Calculated properties

1. Cl3Mg3P (Pm-3m, #221): DFT-PBEsol bulk elastic modulus 57 GPa
2. AgAuCo4Hf2 (I4/mmm, #139): DFT-PBEsol bulk elastic modulus 198 GPa
3. AlAs3GaIn (P3m1, #156): DFT-PBEsol bulk elastic modulus 65 GPa
4. Sn2AsTe (R-3m): DFT (LDA) bulk elastic modulus 61 GPa
5. Mg2CdZnSe4 (P-4m2): DFT-PBEsol bulk elastic modulus 52 GPa
6. In2IrLi (Fm-3m, #225): PET-OMAD-S (machine-learned potential) bulk elastic modulus 110 GPa
7. LaCu2BiO2Se2 (P4mm): DFT (LDA) bulk elastic modulus 90 GPa
8. B2BaPt3 (P6/mmm, #191): DFT-PBEsol bulk elastic modulus 190 GPa
9. At2Cs2K2O (I4/mmm, #139): SG4 bulk elastic modulus 9 GPa
10. Lu3O4S3Sc (Amm2, #38): MACE-MPA-0+D3(BJ) (machine-learned potential) bulk elastic modulus 105 GPa
11. V2W (I4/mmm, #139): MACE-MPA-0 (machine-learned potential) bulk elastic modulus 234 GPa
12. CdH6NaSc (P-6, #174): DFT-PBEsol bulk elastic modulus 45 GPa
13. AgAl5Se8 (F-43m, #216): PET-MAD-S 1.6 (machine-learned potential) bulk elastic modulus 73 GPa
14. NiO2Sb (C2221, #20): DFT-PBEsol bulk elastic modulus 85 GPa
15. Cu3MgTi2 (P4/mmm, #123): EAM (force field) (remark: doubtful: it relaxed to a cell whose proportions differ from the given one's by over 8%) bulk elastic modulus 93 GPa
16. Fe4S4Ti (I4/m, #87): PET-OMat-S (machine-learned potential) bulk elastic modulus 77 GPa